RPBE//rev-vdW-DF2 predicts that the reaction HCHO* → HCO* + H* on Ru(0001) precovered with 2.9 TMM per nm² (1.02 nm² cell, tmm: trimethylenemethane) (remark: an adsorbed state may be short-lived) has a reverse activation barrier from the separately adsorbed products of 0.42 eV.
RPBE//rev-vdW-DF2 predicts that SiH2I2* dissociation to SiHI2* + H* on the Co/Si termination of CoSi(100), EtCp-precovered at 1.9 nm⁻² (1.56 nm² cell) has a reverse activation barrier from the separately adsorbed products of 0.14 eV and an energy of the transition state relative to the gas-phase reactant of -0.74 eV.
r2SCAN+rVV10//rev-vdW-DF2 predicts that SiH4* dissociation to SiH3* + H* on Cl/Mo(321) with 7.2 Cl atoms/nm² (1.11 nm² cell) (remark: the same calculation in rev-vdW-DF2 missed its lab check on clean surfaces' barriers) has a reverse activation barrier from the separately adsorbed products of 1.69 eV and an energy of the transition state relative to the gas-phase reactant of -1.11 eV.
RPBE//rev-vdW-DF2 predicts that the elementary step CH3OH* + F* ⟶ CH3O* + HF* on F-precovered Rh(111) at 9.9 F per nm² (1.01 nm² cell) (remark: an adsorbed state may be short-lived) has a reverse activation barrier from the separately adsorbed products of 1.15 eV.
rev-vdW-DF2 gives Si2H6* dissociation to 2 SiH3* on the Si termination of Mo3Si(110), precovered with 7.4 Br per nm² (1.35 nm² cell) (remark: this method missed its lab check on clean surfaces' barriers; the layer rearranges into a higher form than its reference, and a lower one may exist; an adsorbed state may be short-lived; the saddle has no imaginary mode on a rigid slab; the saddle is mainly another motion than the bond's breaking) a reverse activation barrier from the separately adsorbed products of 2.38 eV.
r2SCAN+rVV10//rev-vdW-DF2 gives the reaction SiH2I2* → SiHI2* + H* on Si-terminated IrSi(011) (axes b < a < c) precovered with 19.1 Ir per nm² (1.57 nm² cell) (remark: the same calculation in rev-vdW-DF2 missed its lab check on clean surfaces' barriers; the surface itself rearranges; an adsorbed state may be short-lived; the saddle has no imaginary mode on a rigid slab) a reverse activation barrier from the separately adsorbed products of 2.27 eV.
r2SCAN+rVV10//rev-vdW-DF2 gives the surface reaction WOF_ad → WF_ad + O_ad on Si-terminated WSi2(112) (tetragonal phase) in the presence of 9.6 coadsorbed F per nm² (1.24 nm² cell) (remark: the same calculation in rev-vdW-DF2 missed its lab check on clean surfaces' barriers; the surface itself rearranges; the barrier may be too high, as the path starts above the reactants' lowest state; may include a further rebuilding of the surface) a reverse activation barrier from the separately adsorbed products of 1.79 eV.
rev-vdW-DF2 predicts that the reaction Si2H6* → 2 SiH3* on Si-terminated PtSi(011) (axes b < a < c) precovered with 17.7 Pt per nm² (1.58 nm² cell) (remark: this method missed its lab check on clean surfaces' barriers; a bond is so stretched that an adsorbate may be little more than its pieces; only an estimate, as no saddle converged; a reactant or product has no intact minimum) has a reverse activation barrier from the separately adsorbed products of 3.31 eV.
optB88-vdW//rev-vdW-DF2 predicts that the reaction SiH2Cl2* → SiHCl2* + H* on Ni-terminated δ-Ni2Si(100) (axes b < a < c) precovered with 2.9 PF3 per nm² (1.05 nm² cell) (remark: the same calculation in rev-vdW-DF2 missed its lab check on clean surfaces' barriers; the layer rearranges into a higher form than its reference, and a lower one may exist) has a reverse activation barrier from the separately adsorbed products of 0.35 eV, an energy of the transition state relative to the gas-phase reactant of -1.42 eV and an energy of the transition state less that on the clean surface, both relative to the gas of 0.22 eV.
r2SCAN+rVV10//rev-vdW-DF2 gives SiH3Cl* → SiH3* + Cl*, Ni/Si-terminated NiSi(111), 1.9 Me-amd nm⁻² precoverage (1.54 nm² cell, Me-amd: N,N'-dimethylacetamidinate) (remark: the same calculation in rev-vdW-DF2 missed its lab check on clean surfaces' barriers; the layer rearranges into a higher form than its reference, and a lower one may exist; the saddle has no imaginary mode on a rigid slab; the search may have missed a lower arrangement of the layer; a lower path, on which other bonds change too, may exist; the barrier may be too low, as DFT didn't follow the whole path; getting through the layer probably has a higher barrier) a reverse activation barrier from the separately adsorbed products of 1.23 eV.
RPBE//rev-vdW-DF2 predicts that the reaction Si2Cl6* → SiCl2SiCl3* + Cl* on Si-terminated C54-TiSi2(111) precovered with 8.8 Si per nm² (1.36 nm² cell) (remark: DFT didn't follow the whole path) has a reverse activation barrier from the separately adsorbed products of 1.38 eV, an energy of the transition state relative to the gas-phase reactant of 1.32 eV and an energy of the transition state less that on the clean surface, both relative to the gas of 0.05 eV.
RPBE//rev-vdW-DF2 predicts that the reaction AlH(CH3)2* → AlH(CH3)* + CH3* on Al/Sc-terminated Al3Sc(111) precovered with 2.5 Me-amd per nm² (2.03 nm² cell, Me-amd: N,N'-dimethylacetamidinate) (remark: the barrier may be too high, as the path starts above the reactants' lowest state; the surface itself rearranges; the layer rearranges into a higher form than its reference, and a lower one may exist; the top lies below the separated reactants or products) has a reverse activation barrier from the separately adsorbed products of -0.02 eV and an energy of the transition state relative to the gas-phase reactant of -0.23 eV.
rev-vdW-DF2 predicts that the reaction RuCl* → Ru* + Cl* on Ru/Si-terminated CsCl-type RuSi(110) precovered with 14.4 Si per nm² (0.97 nm² cell) (remark: this method missed its lab check on clean surfaces' barriers; the surface itself rearranges) has a reverse activation barrier from the separately adsorbed products of 0.35 eV and an energy of the transition state less that on the clean surface, both relative to the gas of -2.43 eV.